Formula, Case, Method, Remark, Result
"one Zn atom on free-standing monolayer 1H-WSe2 with two Se vacancies, one in each face and as close as they can be", where it lands, r2SCAN+rVV10, -, Bader charge of Zn 0.17 e; Hirshfeld spin moment of Zn 0.63 μ_B; spin moment of the whole cell (N↑ − N↓) 2 μ_B; shortest Zn-W distance 2.80 Å
gas-phase association complex of HN(CH3)2 and cyclo-(OSiH2OSiH2OSiH2OSiH2) preceding formation of CH3N(CH3)SiH2OSiH2OSiH2OSiH2OH, singlet; second reactant: a molecular model of a siloxane ring of four Si; surface modeled: silica, PBE0-D3(BJ)//ωB97X-D3(BJ), not checked against measurements, H − H(separated reactants) at 298 K -31.7 kJ mol⁻¹